- Al3Sc in Pm-3m, no. 221, unsupported (111) film with a thickness of 0.71 nm, made, 3 atomic planes, ordered array of 3.5 O adatoms per nm² on the upper surface, at 300 K, current flow in the [10-1] direction, resolved by projecting onto atom-centered spheres: r2SCAN fraction of the ballistic conductance carried by the adsorbed O atoms 3.2 %, relative contribution of atomic layer 1 from the top (aluminum and scandium) to the ballistic conductance 30.3 %, relative contribution of atomic layer 2 from the top (aluminum and scandium) to the ballistic conductance 35.6 %, relative contribution of atomic layer 3 from the top (aluminum and scandium) to the ballistic conductance 30.9 %
- Ir in Fm-3m, no. 225, unsupported (110) film with a thickness of 1.09 nm, made, 8 atomic planes, ordered array of 9.5 H adatoms per nm² on the upper surface, at 300 K, current flow in the [1-10] direction, resolved by projecting onto atom-centered spheres: r2SCAN fraction of the ballistic conductance carried by the adsorbed H atoms 0.2 %, fraction of the ballistic conductance carried by layer 1 from the top 15.8 %, fraction of the ballistic conductance carried by layer 2 from the top 14.6 %, fraction of the ballistic conductance carried by layer 3 from the top 9.9 %, fraction of the ballistic conductance carried by layer 4 from the top 9.9 %, fraction of the ballistic conductance carried by layer 5 from the top 10.6 %
- NiSi in Pnma, no. 62, unsupported (001) film with a thickness of 0.84 nm, made, 12 atomic layers, Si termination top and bottom, bulk-truncated d_12(Si–Ni) = 0.59 Å, ordered N adatoms (5.9 nm⁻²) on the top face only, 300 K, I ∥ [010], site-projected within atomic spheres: r2SCAN fraction of the ballistic conductance carried by the adsorbed N atoms 8.6 %, G_layer/G_total (ballistic, layer 1 from the top, Si) 4.9 %, G_layer/G_total (ballistic, layer 2 from the top, Ni) 18.9 %, G_layer/G_total (ballistic, layer 3 from the top, Ni) 14.4 %, G_layer/G_total (ballistic, layer 4 from the top, Si) 2.7 %, G_layer/G_total (ballistic, layer 5 from the top, Si) 2.3 %
- CoSi2 in Fm-3m, no. 225, unsupported (111) film with a thickness of 0.61 nm, made, 6 atomic layers, Si termination top and bottom, bulk-truncated d_12(Si–Co) = 0.77 Å, ordered N adatoms (8.2 nm⁻²) on the top face only, 300 K, I ∥ [10-1], site-projected within atomic spheres: r2SCAN (remark: the adsorbed layer is unstable against desorbing as molecules) fraction of the ballistic conductance carried by the adsorbed N atoms 8.7 %, G_layer/G_total (ballistic, layer 1 from the top, Si) 5.1 %, G_layer/G_total (ballistic, layer 2 from the top, Co) 28.9 %, G_layer/G_total (ballistic, layer 3 from the top, Si) 4.0 %, G_layer/G_total (ballistic, layer 4 from the top, Si) 4.4 %, G_layer/G_total (ballistic, layer 5 from the top, Co) 42.1 %